Calculated properties

Within r²SCAN on HSE06 geometries, the phosphorus-phosphorus pair (P_Si–P_Si) in β-Si3N4 (charge -1, spin 1/2, about C1 symmetry, nucleus: N with 2 Si at 1.64 Å, 2.45 Å from the atom with the most spin) (remark: this charge is never the stable one) is found to have a quadrupole coupling eQVzz/h of ¹⁴N of -1.34 MHz and a net spin on the atom (in its Voronoi cell) of 0.104 electrons.